First-principles data

CsCaMnCl6 (C2, No. 5), selenium substitutional on chlorine (Se_Cl) (site 1 of 3), 1 in 18 by GGA-PBEsol => calculated maximum gap around the Fermi energy 0.743 eV, calculated ε(lowest unoccupied) − ε(highest occupied) 0.340 eV
SrRhCoSi2 (I-4m2, No. 119) by v2-sregTM => electronic density of states near the Fermi level (within about 0.4 eV) 0.423 states/eV per atom
Ba5Au2O8 (I4/mmm), neutral O interstitial, 30-atom cell by LDA (remark: doubtful: the moment doesn't fit the electron count, so bands are partly filled on this k-mesh) => total spin magnetic moment of the cell 1.469 μB, maximum atom-resolved spin moment 0.490 μB
NaPoSe2 (I41/amd, No. 141) by r²SCAN => mean atomic volume 27 A^3/atom
Pb8Se3Te5 (Pmm2, No. 25), neutral selenium vacancy (V_Se) (site 3 of 3), 32-atom cell by HSE => calculated maximum gap around the Fermi energy 0.506 eV
zeta′-Au5Sn, cobalt substitutional on tin (Co_Sn), 1 in 4 by LDA => spin polarisation of the electronic states near the Fermi level -29.54 %, total spin magnetic moment of the cell 1.953 μB, maximum atom-resolved spin moment 1.850 μB
WRhPt (I4mm, No. 107) by GGA-PBEsol => formation energy -0.3 eV atom⁻¹
In3B2As4Sb (P1, No. 1), selenium substitutional on arsenic (Se_As) (site 2 of 4), 1 in 16 by PET-OMat-S (machine-learned potential) => substitutional energy -0.5 eV
Au6GeBi2 (P-3m1, No. 164), (0001)-oriented surface, 11.6 Å film by r²SCAN => electronic density of states near the Fermi level (within about 0.2 eV) 0.360 states/eV per atom
Li4CaSb2 (R-3m, No. 166), (10-11)-oriented surface, 7.9 Å film by r²SCAN => IP 2.6 eV
MnIr4 (I4/m, No. 87), (110)-oriented surface, 8.5 Å film by PBEsol+DMFT (remark: not the ground state) => calculated band gap E_g 0.0 eV
Hf2TiMoC2N2 (C2) by PET-OMAD-S (machine-learned potential) => mean atomic volume 11 A^3/atom
PbCdOCl2 (P21/c, No. 14) by r2SCAN+rVV10 => m_h* (harmonic average over directions) 2.064 mₑ
AlSiTe (R-3m, No. 166) by rVV10 => formation energy -0.2 eV atom⁻¹
HfPd5In4 (P4/mmm, No. 123), (110)-oriented surface, 9.4 Å film by HSE12s => electron work function 4.4 eV
TaNi2Te2 (Pnma), sheet, 2 layers by PBEsol+DMFT => largest long-lived d-shell local moment in the paramagnetic state 0.066 μB, maximum instantaneous local moment of a d shell 1.015 μB, ratio of the quasiparticle effective mass to the band mass 1.179